First-principles data

r2SCAN-D4//ωB97X-D3(BJ) predicts that the gas-phase dissociative ionization e⁻ + Hf(MeCp)(NMe2)3 → Hf(MeCp)(NMe2)2 + NMe2⁺ + 2 e⁻ (remark: not checked against measurements; a ground state's spin is unsure; the ion is taken intact, though it has a lower isomer) has a minimum energy thermochemically required for the reaction at 0 K of 12.26 eV. harmonic transition-state theory on rev-vdW-DF2 predicts that HI* → H* + I* on Si-terminated tetragonal MoSi2(112) with 14.5 preadsorbed O atoms per nm² (1.24 nm² cell) (remark: this method missed its lab check on clean surfaces' barriers; the layer has a lower arrangement that the search missed; the surface itself rearranges; may include a further rebuilding of the surface; any barrier to entering the layer is left out) has a log10 of the reactive uptake coefficient at 300 °C, excluding site blocking by the layer of 0.0. r2SCAN ΔSCF gives a Zn atom (neighbours O at 1.97, 1.98, 2.00 and 2.16 Å; nearest metal Zn at 2.83 Å; 2.3 Å from the defect) at an O vacancy (charge +2; the missing O was bonded to 2 In and 2 Zn; nearest metals Zn at 2.3 Å, In at 2.5 Å, Zn at 2.6 Å, In at 3.1 Å and In at 3.3 Å) in non-crystalline In–Ga–Zn oxide with [In]:[Ga]:[Zn] = 4:2:3 (remark: not checked against measurements; a learned potential made the glass; without the cell's charged background, about 0.2 eV higher per unit of positive charge) a core-electron binding energy shift ΔCEBE of Zn 2p from the Zn mean in the defect-free film of 0.31 eV. DFT (r2SCAN) predicts that an ordinary near-interface As–As bond in Al2O3/In0.5Ga0.5As(001) (As-terminated substrate) (1.2 Å into the In0.5Ga0.5As from interface 2, the lower As-terminated (001) face of In0.5Ga0.5As against Al2O3, total charge +1, reaction: among the atoms of As-H-As, a step that breaks As-As and As-H and forms As-As and O-H) (remark: one path at one site in one model; a more direct path may be much lower; more than one step, with one saddle converged; only H's modes are counted; not checked against measurements) has a ZPE correction to the forward barrier (H) of -0.077 eV, a change in forward barrier height due to zero-point energy, deuterated of -0.054 eV, a zero-point energy correction to the reverse barrier for hydrogen of -0.183 eV, a ZPE(transition state) − ZPE(final state) for deuterium of -0.130 eV, a ZPE correction to the reaction energy (H) of 0.106 eV and a ΔZPE of reaction for D of 0.075 eV. DD-PBE0 predicts that the O-site F dopant in low-density a-InGaZnO4 (5.53 g/cc) (at an O site originally bonded to Ga at 1.86 Å, Zn at 1.96 Å, In at 2.11 Å) (remark: a learned potential made the glass; not checked against measurements; one site in one model; includes a lasting rearrangement of the glass) has a (+1/-1) transition level below the conduction band of 0.16 eV. HISS predicts that a Si dangling bond (backed by two Si and one Ge, a model of the Pb1 centre) near the interface of Si0.5Ge0.5(001)/SiO2 interface with Si0.5Ge0.5 pseudomorphically strained to Si (1.0 Å into the Si0.5Ge0.5 from interface 1, total charge +1, reaction: Si-H → bare Si + H in a nearby bond) (remark: one path at one site in one model; the same calculation in HSE06 missed its lab check) has a reverse reaction barrier of 0.73 eV. optB88-vdW//rev-vdW-DF2 predicts that the reaction Ti(N(CH3)2)CpN* → TiCpN* + N(CH3)2* on N/Ti-terminated TiN(100) (remark: the same calculation in rev-vdW-DF2 missed its lab check) has a forward barrier Ea,fwd, referenced to the adsorbed reactant of 1.72 eV. r2SCAN+rVV10 gives the reaction Cu* + Htfac(g) → Cu(tfac)(g) + 0.5 H2(g) (tfac = trifluoroacetylacetonate) at the added Cu atom (originally bonded to 3 Cu) on Cu(111) with an adatom (1.37 nm² cell) (remark: not checked against measurements) an overall reaction energy, normalized per atom removed of 1.50 eV. ωB97M-V/SMD//B3LYP-D4 with 12 explicit outer waters gives aqueous [YF5(H2O)]²⁻ (octahedral, singlet) a summed IAO partial charge of the outer waters of -0.46 e. rev-vdW-DF2 predicts that CCHCHC(CH)CHC* + O* → CCHCHC(C)CHC* + OH* on Ru(0001) has a r(C···H) of the scissile bond in the transition structure of 1.57 Å, a forming H-O bond distance at the TS of 1.30 Å, a ν_imag of the transition state (magnitude, slab frozen) of 1624 cm-1, a Bader charge on the adsorbate in the transition state (net) of -2.25 e and a ZPVE correction to the forward barrier height of -0.13 eV. DFT (r2SCAN) predicts that Cl-doped amorphous In-Ga-O (one Cl_O, In:Ga = 2:1) (remark: a learned potential made the glass; not checked against measurements; some sites trap no further electrons; some of its traps are shallow in r2SCAN, and may ionise in a larger cell) has a SD of the (+1/-1) CTL over sites of 0.36 eV. r2SCAN+rVV10 gives rock-salt GaN doped with 50 at.% Sc (cation basis) (stress-free, one quasi-random Ga24Sc24N48 cell) (remark: this method missed its lab check) an energy relative to the wurtzite-type (B4) structure of 66.2 meV per formula unit.